Simulation summary

orthorhombic CdCuCsSe₂ in No. 66 was studied in r2SCAN+rVV10, where its theoretical min. direct gap equals 1.08 eV.
tetragonal In₃Ti₅ in No. 123 was studied in r²SCAN, where its theoretical E_gap equals 0.00 eV.
orthorhombic Ni₉MnLa₂ in No. 65 was studied in r²SCAN, where its theoretical E_gap equals 0.00 eV.
tetragonal PtHgF₄ in No. 140 was studied in r²SCAN, where its mass density equals 9.24 g/cm3, its signed distance to the hull of all other phases (positive above) equals 95 meV per atom and its crystal binding energy relative to isolated atoms equals 2.98 eV/atom.
rhombohedral ThAl₂CdO₆ in No. 155 was studied in r²SCAN, where its enthalpy of formation equals -3.09 eV/atom.
trigonal GaGdTeO₆ in No. 163 was studied in GGA-PBE, where its maximum atomic magnetic moment μ_max equals 6.82 μ_B, its J_s equals 0.00 T and its E(lowest non-FM order) − E(FM) equals 0.0 meV per magnetic atom.
Within HSE06, orthorhombic Y₂CaS₄ in No. 62 is found to have a theoretical min. direct gap of 2.46 eV, a mass density of 3.47 g/cm3 and a signed distance to the hull of all other phases (positive above) of 4 meV per atom. Experiment gives it a density of 3.48 g/cm³ (Yb3S4 type, low-temperature modification, X-ray).
Within r²SCAN, GdVO4 in I41/amd is found to have a theoretical min. direct gap of 3.38 eV.